Calculated properties

Task: estimate the r2SCAN result for the point defect B_Si (site 9 of 9) in ordered Sn₀.₂₅Si₀.₇₅ in P1 (1 in 18).
Answer: electronic DOS in a window of about ±0.4 eV centered on the Fermi energy 0.083 states/eV per atom

Task: estimate the PBE result for the point defect V_N⁰ (site 1 of 2) in β-Si₃N₄ (28-atom cell, Si-rich).
Answer: formation enthalpy 3.4 eV

Task: estimate the PBE result for the point defect C_N in Hf₃N₂O₃ in Cmcm (25% C) (remark: doubtful).
Answer: total magnetization of the cell 1 Bohr magnetons and max. atomic spin moment ms 0.222 Bohr magnetons

Task: estimate the PBEsol result for the point defect Nᵢ⁰ in HfTi₂N₃ in I4/mmm (30-atom cell).
Answer: largest atomic shift in the host crystal 0.658 Å